1. InGaNAs (space group R3m): RPBE average DOS within approximately ±0.2 eV of the Fermi level 0.281 states/eV per atom
2. SbGaSe2Te (space group R3m), sheet, 1 layer: PBE+D4 cleavage energy 0.49 J/m²
3. 3R-moly disulfide, sheet, 2-layer stack: LDA (VWN) (remark: doubtful) electron effective mass 0.75 m_e
4. AlAs (aluminium arsenide), (110) surface plane, film 16.2 angstroms in thickness: PBE+D4 ionization potential (IP) 5.38 eV; vs experiment: AlAs (F-43m): ionisation energy 6 eV
5. In2NAs (11-20) surface (space group P3m1), film 5.8 angstroms in thickness: DFT (PBEsol) CBM depth below vacuum 4.63 eV
6. GeSi4C5 (space group I-4), Ga substituting for Ge, 1 in 4: DFT (PBEsol) substitutional energy 1.31 eV
7. OsRuAs4 (space group P2/m), (110) surface, 8.0 Å film: DFT (PBE) surface energy 1.26 J/m²
8. NiPt3Si4 (space group I4mm), neutral Si monovacancy (next to 1 Ni and 5 Pt), 32-site supercell, all Δμ = 0 relative to the elemental phases: MACE-MPA-0 (machine-learned potential) E_form 1.05 eV
9. GaAl3N4 (space group P-43m), O substituting for N, 1 in 16: DFT (PBEsol) (remark: doubtful) M_tot per cell 0.176 Bohr magnetons, maximum atom-resolved spin moment 0.014 Bohr magnetons
10. FeB (iron monoboride) (space group Cmcm), (001) surface plane, film 8.8 angstroms in thickness: DFT (PBE) magnetic moment 0.73 μB per atom
11. MgTaNbO6 (100) surface (space group P-421m), film 7.1 angstroms in thickness: DFT (PBEsol) surface energy 1.11 J/m²
12. MoRu (space group P-6m2), Cr-on-Mo substitution, 1 out of 18: r2SCAN meta-GGA substitutional energy 0.46 eV